| crystal | space group | system | functional | remark | result |
|---|---|---|---|---|---|
| Zr3MnO | #221 | - | HISS | without LO-TO splitting | maximum zone-center phonon frequency (no LO-TO splitting) 513 cm^-1 |
| LaFeCo2 | R-3m | - | PBEsol | without LO-TO splitting | maximum zone-center phonon frequency (no LO-TO splitting) 270 cm^-1 |
| InBiSb2O6 | #7 | - | CAM-B3LYP | - | calculated band gap 6.35 eV |
| Zr3W2 | I4/mmm | - | r2SCAN | without LO-TO splitting | maximum zone-center phonon frequency (no LO-TO splitting) 215 cm^-1 |
| Pb2MgSSe2 | #44 | +1.5% [100] uniaxial strain | PET-OMat-S (machine-learned potential) | - | mean atomic volume 26.2 A^3/atom |
| Al2NP | #31 | - | PBEsol | - | bulk modulus K 119 GPa |
| LiAgB2S4 | I-4 | - | PBEsol | - | longitudinal wave velocity of the polycrystalline aggregate 6.168 km s⁻¹; transverse wave speed cT in a polycrystalline solid 3.197 km s⁻¹; θD^el 430.8 K |
| Pt5Ag3 | #65 | - | PET-OMat-S (machine-learned potential) | - | E_f 0.03 eV/atom |
| InGaPAs | Pmm2 | - | PBEsol on HSE06 bands + SOC | - | spherically averaged electron mobility μn (300 K) 4317 cm2/V·s; electron mobility along the stress direction at 300 K 4569 cm2/V·s; mean electron mobility transverse to the applied stress at 300 K 4192 cm2/V·s; directionally averaged hole mobility at 300 K 401.8 cm2/V·s; hole mobility parallel to the applied stress at 300 K 280.6 cm2/V·s; 300 K mobility of holes averaged over directions perpendicular to the stress 462.3 cm2/V·s |
| Mo3In | #223 | - | PBEsol | - | E_f 0.14 eV/atom |
| CsYHgBr6 | P312 | at 3 GPa | r2SCAN | - | change in cell volume -17.21 % |
| LaCu2Al3 | P6/mmm | - | LDA | - | mean atomic volume 16.7 A^3/atom |
| ordered Rb0.75K0.25H | #65 | - | PET-OMat-S (machine-learned potential) | - | mean atomic volume 26.6 A^3/atom |
| CdPbP2 | #122 | - | PBEsol | - | E_f 0.12 eV/atom |
| Ti2Ir3Ga | #123 | - | r2SCAN | - | ρ_calc 14.01 g cm⁻³; average nearest-neighbor distance 2.666 Å; unit-cell edge length a 3.176 Å; length of lattice vector c 8.724 Å; ⟨dNN⟩ (Ir site, 8-fold coordination) 2.675 Å |
| La2Fe2AlSiC | #8 | - | LDA | doubtful: it includes the strain energy of another functional's geometry | E_f -0.50 eV/atom |
| ZnMg3S3Se | #160 | biaxially strained by +0.5% in the (11-20) plane | HSE06 | - | calculated band gap 3.27 eV |
| RbK2H2F | #139 | - | M08-SO | - | calculated Eg (direct) 6.784 eV |
| RbAgSnCl6 | #149 | - | LDA | - | bulk modulus K 17 GPa |
| SrCuGe | #194 | - | HSE06 | - | calculated band gap 0.00 eV |
| HfTa2N | #129 | - | r2SCAN+D3(BJ) | - | E_f -0.94 eV/atom |
| ordered Ba0.25Sr0.75O | #221 | +2% equibiaxial strain in (001), other strain components zero | mBJ | - | calculated band gap 4.07 eV |
| ordered Ga0.2Al0.8P | #82 | +1.6% equibiaxial strain in (001), other strain components zero | PET-OMAD-S+D3(BJ) (machine-learned potential) | - | strain energy Es 5.888 meV atom⁻¹; average in-plane normal stress (+ tensile, − compressive) 2.875 GPa |
| Sr2HgO2Cl2 | #12 | biaxially strained by -1% in the (001) plane | B3PW91 | - | calculated band gap 5.33 eV |